Calculated properties

Task: estimate the PBEsol+D3(BJ) result for Cs2Li2SeTe (space group P4mm).
Answer: formation energy -1.30 eV/atom

Q: What does PET-OMat-S (machine-learned potential) give for Hf$_2$AgIn (space group P4/mmm)?
A: The formation energy is -0.07 eV/atom.

Q: What does r²SCAN+rVV10 give for Co$_2$MnIn (space group Fm$\bar{3}$m)?
A: The formation energy is -0.01 eV/atom.

Q: What does vdW-DF-cx give for Fe$_2$Co$_3$Si (space group P$\bar{3}$m1) (remark: doubtful: it includes the strain energy of another functional's geometry)?
A: The formation energy is -0.25 eV/atom.

Q: What does r2SCAN give for Ru$_2$PtNi (space group Pmm2)?
A: The formation energy is 0.02 eV/atom.

Q: What does LDA give for TiMnIrSn (space group F$\bar{4}$3m)?
A: The formation energy is -0.42 eV/atom.

Q: What does r²SCAN-L give for Hf$_2$TaV$_3$N$_6$ (space group R32) (remark: doubtful: it includes the strain energy of another functional's geometry)?
A: The formation energy is -1.29 eV/atom.

Task: estimate the r2SCAN result for ordered BiSbS$_{1.5}$Se$_{1.5}$ (space group R3m) (remark: doubtful: it includes the strain energy of another functional's geometry).
Answer: formation energy -0.31 eV/atom

Q: What does r2SCAN give for Au5Pd (space group R32)?
A: The formation energy is -0.05 eV/atom.

Q: What does PBEsol give for Cs$_2$SbF$_5$ (space group Cmcm)?
A: The formation energy is -2.64 eV/atom.

Task: estimate the PBEsol result for W$_3$VSi$_2$C$_6$ (space group P3m1).
Answer: formation energy 0.32 eV/atom

Q: What does PET-OMat-S (machine-learned potential) give for Fe$_6$Ni$_3$Si$_2$Ge (space group Imm2)?
A: The formation energy is -0.25 eV/atom.

Q: What does PBEsol give for Cs$_2$SeF$_2$Br$_3$Cl (space group Fmm2)?
A: The formation energy is -1.52 eV/atom.

Q: What does HSE06 give for K$_2$SrLa$_3$Ca$_6$ (space group I4mm)?
A: The formation energy is 0.12 eV/atom.

Task: estimate the HSE06 result for Nb5Zn (space group P-62m).
Answer: formation energy 0.23 eV/atom

Task: estimate the RPA@PBEsol result for AgNi (space group Pm-3m) (remark: doubtful: it includes the strain energy of another functional's geometry).
Answer: formation energy 0.32 eV/atom

Task: estimate the SCAN+rVV10 result for LiSiNO (space group Pmmn).
Answer: formation energy -1.92 eV/atom

Q: What does PBEsol give for ScNiPdIn (space group F-43m)?
A: The formation energy is -0.64 eV/atom.

Task: estimate the PBEsol result for Mg$_3$Zn$_3$S$_2$Te$_4$ (space group Cm).
Answer: formation energy -0.72 eV/atom

Q: What does optPBE-vdW give for RhCu$_2$ (space group Fd$\bar{3}$m)?
A: The formation energy is 0.13 eV/atom.

Task: estimate the r2SCAN result for Y$_3$BiO$_2$S$_4$ (space group Cm).
Answer: formation energy -2.36 eV/atom

Task: estimate the PBEsol result for VCu2Zn (space group P4/mmm).
Answer: formation energy 0.00 eV/atom

Q: What does r2SCAN give for LiSr$_2$AgAs$_2$ (space group P$\bar{6}$m2)?
A: The formation energy is -1.07 eV/atom.

Task: estimate the HSE06 result for Ba2CuTeO6 (space group No. 139).
Answer: formation energy -1.85 eV/atom

Task: estimate the r²SCAN+D3(BJ) result for SnSSe (space group P3m1).
Answer: formation energy -0.51 eV/atom

Task: estimate the r2SCAN result for YInSe3 (space group Pnma).
Answer: formation energy -1.37 eV/atom

Task: estimate the PBEsol result for CdRhNiPb (space group F$\bar{4}$3m).
Answer: formation energy 0.07 eV/atom

Task: estimate the PBEsol result for Hf$_2$RuPd (space group P4/mmm).
Answer: formation energy -0.67 eV/atom

Task: estimate the PET-OMat-S (machine-learned potential) result for ordered Ga$_{0.75}$Al$_{0.25}$P$_{0.75}$Sb$_{0.25}$ (space group R3m).
Answer: formation energy -0.30 eV/atom

Q: What does LDA give for Cu$_3$Ni (space group I4/mmm)?
A: The formation energy is 0.01 eV/atom.

Task: estimate the r2SCAN result for K2InCoO4 (space group Cm).
Answer: formation energy -1.44 eV/atom

Task: estimate the LDA result for SrNa$_2$SiTe$_4$ (space group I$\bar{4}$2m) (remark: doubtful: it includes the strain energy of another functional's geometry).
Answer: formation energy -0.76 eV/atom